Computed values

We ran r2SCAN on NbRh6Sc (space group #187) and found that its mean imaginary dielectric constant ε₂ due to interband transitions at wavelengths of 800 to 2500 nm is 45.